DFT results

When rock-salt ScS (No. 225) is calculated with r2SCAN, the c44 is 36.56 GPa, the isotropic Poisson ratio (VRH) is 0.269, the longitudinal acoustic velocity (polycrystalline average) is 7.139 km/s, the polycrystalline transverse sound velocity is 4.016 km/s and the Debye temperature ΘD from the average sound velocity is 509.9 K.